DFT results

AgW3 (space group Fm-3m) by DFT-LDA (remark: without LO-TO splitting) => highest phonon wavenumber at q = 0 (without LO–TO splitting) 168 cm⁻¹
Hf2SnSSe5 (space group P3m1), -1% biaxial strain in the (0001) plane by DFT-LDA (remark: doubtful: the gap is so narrow that the bands may be inverted) => hole effective mass m_h* harmonically averaged over directions 0.246 m₀